Simulation summary

## a-InGaZnO4, O atom (bonded to 2 In and 1 Ga; 2.54 Å from the defect) at an O vacancy (charge +2; the missing O was bonded to 2 In and 2 Zn; nearest metals Zn at 2.1 Å, In at 2.3 Å, In at 2.4 Å, Zn at 2.6 Å and Ga at 3.2 Å)
HSE06 on r2SCAN geometries results
remark: such values missed their lab check; a learned potential made the glass
C_Q (e²qQ/h) of ¹⁷O: 4.29 MHz